Calculated properties

r2SCAN with half a core hole run on InGaZnO4 in the amorphous state, O atom (neighbours Ga at 1.85 Å (which has 4 O), Ga at 1.92 Å (5 O), Zn at 1.93 Å (4 O)), pristine, quenched model 4, 1 eV broadening, energies calibrated against the measured ZnO peak (remark: not checked against measurements; a learned potential made the glass) finished: O K-edge XANES peak height (absolute cross section, peak 1 of 3) = 1.19 Mb, O K-edge absorption cross section at the 2nd of 3 peaks = 0.97 Mb, O K-edge NEXAFS cross section at the 3rd of 3 maxima = 0.89 Mb